DFT results

Ni₂La₂GeP [P6̄m2] / DFT-r2SCAN / resistivity times mean free path along worst axis: 121 ×10⁻¹⁶ Ω m²
HfZr3W8 [R3m] / DFT-r2SCAN / resistivity times mean free path along worst axis: 16.7 ×10⁻¹⁶ Ω m²
Mo3Fe [Cmmm] / DFT-r2SCAN / resistivity times mean free path along worst axis: 25.1 ×10⁻¹⁶ Ω m²
Zn₂Hf₄CN [P3̄m1] / DFT-r2SCAN / resistivity times mean free path along worst axis: 57.8 ×10⁻¹⁶ Ω m²